- C2* on O-precovered Ru(10-15), 8.9 O nm⁻², surface cell area 1.35 nm²: rev-vdW-DF2 (remark: the layer rearranges into a higher form than its reference, and a lower one may exist; the search may have missed a lower arrangement of the layer) minimum adsorbate–surface C–Ru distance 1.94 Å, d(C–C) in the adsorbate 1.36 Å